Computed values

La3K3S3Te2Se (space group Cm) was studied in SevenNet-0 (machine-learned potential), where its formation enthalpy equals -1.77 eV/atom.

Sr2CsO6I (space group R-3) was studied in r²SCAN, where its formation enthalpy equals -1.87 eV/atom.

Within r2SCAN+D3(BJ), La2SrS2F4 (space group I4/mmm) is found to have a formation enthalpy of -3.78 eV/atom.

BaSrY4O8 (space group F-43m) was studied in HSE, where its formation enthalpy equals -3.43 eV/atom.

Within r²SCAN, HfS2 (space group C2/m) is found to have a formation enthalpy of -1.77 eV/atom.

Within HSE, Sn2In (space group Pnnm) (remark: doubtful: it includes the strain energy of another functional's geometry) is found to have a formation enthalpy of 0.22 eV/atom.

Within GGA-PBEsol, TiCaLi2O4 (space group I-42m) is found to have a formation enthalpy of -2.79 eV/atom.

HgHfF6 (space group R-3) was studied in PET-MAD-S 1.6 (machine-learned potential) (remark: doubtful: it relaxed to a cell whose proportions differ from the given one's by over 8%), where its formation enthalpy equals -3.13 eV/atom.

Within r²SCAN, Bi2AlGa (space group R3m) is found to have a formation enthalpy of -0.01 eV/atom.

Within WC, potassium nitrite (KNO2) (space group Cm) (remark: doubtful: it includes the strain energy of another functional's geometry) is found to have a formation enthalpy of -0.96 eV/atom. As measured, KNO2 (Cm) has a formation enthalpy of -370.2 kJ/mol, or -0.9592 eV/atom (monoclinic, 298 K).

Ni2CuMo (space group I-4m2) was studied in r²SCAN, where its formation enthalpy equals 0.15 eV/atom.

LaCa2P2 (space group R-3m) was studied in DFT-LDA (remark: doubtful: it includes the strain energy of another functional's geometry), where its formation enthalpy equals -1.14 eV/atom.

Within GGA-PBEsol, Li2KCsO2 (space group Cm) is found to have a formation enthalpy of -1.41 eV/atom.

CoFe2Mn (space group R-3m) was studied in optB88-vdW (remark: doubtful: it includes the strain energy of another functional's geometry), where its formation enthalpy equals 0.22 eV/atom.

MoV (space group Pm-3m) was studied in HSE (remark: doubtful: it includes the strain energy of another functional's geometry), where its formation enthalpy equals -0.15 eV/atom.

Within r²SCAN, K2Mg2SbBi (space group P4mm) is found to have a formation enthalpy of -0.68 eV/atom.

Within r²SCAN, AgK3Rb2O2Te (space group Pmm2) is found to have a formation enthalpy of -1.13 eV/atom.

Al4Cu (space group R-3m) was studied in HSE (remark: doubtful: it includes the strain energy of another functional's geometry), where its formation enthalpy equals -0.05 eV/atom.

Within r²SCAN, Ti2CaSrF10 (space group C2) is found to have a formation enthalpy of -3.90 eV/atom.

Within r²SCAN, Zn2HgMg3S2Se4 (space group P1) is found to have a formation enthalpy of -1.08 eV/atom.

Zn2Cd3Te5 (space group I-4m2) was studied in GGA-PBEsol, where its formation enthalpy equals -0.38 eV/atom.

Pt3Cu (space group Pmmm) was studied in HSE (remark: doubtful: it includes the strain energy of another functional's geometry), where its formation enthalpy equals -0.11 eV/atom.

ZnAuZr2 (space group Cmmm) was studied in PET-OMat-S (machine-learned potential), where its formation enthalpy equals -0.39 eV/atom.

Within r²SCAN, PtCo5 (space group Cmmm) is found to have a formation enthalpy of -0.07 eV/atom.